Simulation summary

r2SCAN+rVV10 gives the In1 Nb8 Se7 Ta8(001) surface [No. 99] (slab: large) an adsorption energy of H by the try's functional of 0.01 eV, an adsorption energy of N by the try's functional of -1.82 eV and an adsorption energy of H less that of N by the try's functional of 1.83 eV.